Computed values

| Compound | Symmetry | Case | Method | Remark | Result |
|---|---|---|---|---|---|
| Hg3SeS2 | Cc | - | HSE06+D3 | - | cell volume per atom 26.0 Å^3/atom |
| Cd3Se2S | Cc | Cu(i) | r²SCAN+rVV10 | may include the filling of a band | interstitial copper binding energy -1.90 eV |
| Na2Ca3Si3O10 | C2/c | - | PBE0 | - | formation enthalpy -2.94 eV/atom |
| germanium monotelluride (GeTe) | Cmcm | - | r²SCAN+D4 | - | interlayer sliding barrier 5.87 meV/Å^2 |
| Zn3BeSe4 | P-43m | - | r²SCAN+rVV10 | - | formation enthalpy -0.84 eV/atom |
| Mo32SeS63 | P3m1 | - | r²SCAN+rVV10 | - | formation enthalpy -0.99 eV/atom |
| Na2MgGeO4 | Pc | - | DD-r²SCANH with spin-orbit coupling | - | DD-r²SCANH direct–fundamental gap difference Eg,dir − Eg 0.10 eV |
| Mg3WN4 | Pmn21 | - | r²SCANh | - | net spin moment 0.00 Bohr magnetons per atom |
| carbon dioxide (CO2) | R-3c | (10-14) face | r²SCAN+rVV10 | - | surface energy γ 0.12 J/m^2 |
| zinc-blende gallium(III) nitride | F-43m | - | r²SCAN+rVV10 | - | net spin moment 0.00 Bohr magnetons per atom |
| Ni2Se | Cmcm | (100) surface, slab: large | RPBE | - | adsorption energy of atomic hydrogen at the GGA-RPBE level -0.63 eV; adsorption energy of atomic sulfur at the GGA-RPBE level -2.357 eV; hydrogen adsorption energy minus sulfur adsorption energy calculated with the RPBE functional 1.73 eV |
| K3Mn2O8 | R-3m | - | r²SCAN+U | - | volumetric mass density 2.95 g/cm3; E_compound − E_competing phases 43 meV atom⁻¹; total DOS at the Fermi energy 0.29 per eV per atom |
| BiGaO4 | Cmmm | - | HSE06 | - | theoretical minimum vertical gap between the valence and conduction bands 1.09 eV; volumetric mass density 8.16 g/cm3; E_compound − E_competing phases 124 meV atom⁻¹ |
| YIn3S6 | R3 | - | the study of doping limits (r²SCAN, against HSE06's band edges) | - | n-type doping limit below the conduction band minimum -0.46 eV; Fermi-level limit for hole doping, measured upward from the top of the valence band 0.86 eV |
| AgHg2GaSe4 | I-4 | (001) face | r²SCAN+rVV10 | - | surface energy γ 0.48 J/m^2 |
| Cu23MgO24 | P-1 | - | r²SCAN+U | - | net spin moment 0.00 Bohr magnetons per atom |
| LiPdCd3 | Cmcm | - | r²SCAN | - | bulk modulus B0 75 GPa |
| Ca4Ti3SnSi4O20 | P-1 | - | r²SCAN | - | net spin moment 0.00 Bohr magnetons per atom |
| RuRh | Pmma | - | r²SCAN | - | formation enthalpy 0.03 eV/atom |
| K2SnSe3 | P-1 | (010) face | r²SCAN+rVV10 | - | surface energy γ 0.26 J/m^2 |
| Ag2HgGeSe2S2 | Pc | carriers: holes | HSE06 | - | smallest eigenvalue of the HSE06 hole effective mass tensor 0.97 m0; largest eigenvalue of the HSE06 hole effective mass tensor 1.26 m0; assured DOS mass md* for holes from HSE06 0.96 m0; p-type Fermi surface complexity factor calculated with the HSE06 hybrid functional 0.9; assured hole Fermi surface complexity factor (HSE06) 0.8; minimum vertical separation between the two highest valence bands near the VBM (HSE06) 0.05 eV |
| Mg5Te4Se | P3m1 | - | r²SCAN+rVV10 | - | volumetric mass density 3.71 g/cm3; E_compound − E_competing phases 19 meV atom⁻¹; E_coh per atom 3.28 eV/atom |
| La7Y24InO48 | R-3 | - | HSE06 | - | volumetric mass density 5.35 g/cm3; E_compound − E_competing phases 27 meV atom⁻¹ |
| Nb2FeB2 | P4/mbm | (310) face | r²SCAN | - | surface energy γ 3.23 J/m^2 |